Relaxed structures from a DFT study of the reaction H2O(g) → OH* + H* (dissociative adsorption; OH goes to the In adatom and H to the N rest atom) at an adatom and the nearest rest atom (bare In and bare N) on clean InN(000-1)-2×2 with In adatoms

They can include metastable forms and reference structures, such as a clean host or a free molecule. Learned potentials proposed many of the starting structures, and made any amorphous part.

A slab (H20In51N51O), relaxed in r2SCAN+rVV10 with the first 45 atoms held:
123
Lattice="12.2549 0 0 -6.1275 10.6131 0 0 0 30" pbc="T T F"
H 3.659 0.852 6
H 9.687 2.743 6
H -1.092 3.481 6
H -2.468 4.389 6
H 3.56 6.281 6
H 5.036 7.019 6
H 3.659 7.927 6
H -2.567 9.818 6
H -1.092 10.556 6
N 4.085 0 6.337
N -2.042 3.538 6.337
N 4.085 7.075 6.337
H 10.213 0 6.707
H 1.021 1.769 6.707
H 7.149 1.769 6.707
H 4.085 3.538 6.707
H 1.021 5.307 6.707
H 7.149 5.307 6.707
H -2.043 7.075 6.707
H -5.106 8.844 6.707
H 1.021 8.844 6.707
In 4.085 0 8.457
In 10.213 0 8.457
In 1.021 1.769 8.457
In 7.149 1.769 8.457
In -2.042 3.538 8.457
In 4.085 3.538 8.457
In 1.021 5.307 8.457
In 7.149 5.307 8.457
In -2.043 7.075 8.457
In 4.085 7.075 8.457
In -5.106 8.844 8.457
In 1.021 8.844 8.457
N 2.042 0 9.145
N 8.17 0 9.145
N -1.021 1.769 9.145
N 5.106 1.769 9.145
N 2.042 3.538 9.145
N 8.17 3.538 9.145
N -1.021 5.307 9.145
N 5.106 5.307 9.145
N -4.085 7.075 9.145
N 2.042 7.075 9.145
N -1.021 8.844 9.145
N 5.106 8.844 9.145
In 8.172 0.008 11.3
In 5.104 1.767 11.292
In 11.216 1.771 11.306
In 8.176 3.529 11.314
In 2.051 3.552 11.295
In -1.022 5.304 11.292
In 5.093 5.311 11.317
In -4.079 7.08 11.3
In 2.053 7.067 11.317
In -1.032 8.845 11.314
In 5.102 8.836 11.292
In -4.075 10.598 11.306
N 1.02 1.766 11.927
N 4.09 0.012 12.024
N 7.133 1.77 12.021
N -2.035 3.549 12.026
N 4.093 3.524 12.021
N 1.005 5.306 12.02
N 7.148 5.304 11.956
N -2.034 7.061 12.023
N 4.093 7.088 12.037
N 1.02 8.843 11.956
N 7.133 8.845 12.018
N 4.094 10.6 12.017
In 1.025 1.776 14.052
In 7.139 5.306 14.1
In 1.026 8.837 14.099
In 4.116 0.042 14.184
In 7.106 1.768 14.189
In 4.115 3.503 14.188
In -2.022 3.586 14.187
In 0.976 5.314 14.186
In -2.022 7.036 14.191
In 4.102 7.103 14.212
In 7.094 8.837 14.179
In 4.107 10.562 14.178
N 2.032 0.012 14.762
N 8.175 0 14.773
N -1.005 1.767 14.761
N 2.034 3.523 14.764
N 8.173 3.537 14.777
N 5.108 5.301 14.79
N -4.088 7.079 14.776
N 2.037 7.074 14.785
N -1.024 8.846 14.773
N 5.106 1.766 15.101
N -1.021 5.305 15.106
N 5.108 8.847 15.109
In 2.021 0.027 16.869
In -0.987 1.766 16.868
In 2.054 3.551 16.886
In 8.104 3.654 16.916
In 8.098 6.961 16.915
In 1.996 7.147 16.946
In -0.89 8.846 16.912
In 1.979 10.498 16.912
In 5.186 5.299 16.953
In 5.089 1.808 17.407
In -0.979 5.312 17.413
In 5.075 8.792 17.418
N 1.028 1.782 17.564
N 7.135 5.306 17.685
N 1.026 8.836 17.674
N 10.145 0.131 17.783
N 7.295 1.768 17.761
N 10.144 3.403 17.78
N 3.998 3.672 17.807
N 1.188 5.299 17.81
N 3.994 6.922 17.797
N -2.117 7.201 17.757
N -4.96 8.85 17.786
N -2.126 10.486 17.78
H 1.029 1.784 18.585
In 9.157 1.767 18.926
In -3.045 8.812 18.926
In 3.057 5.33 19.105
O 2.94 5.189 21.096
H 3.806 5.012 21.476
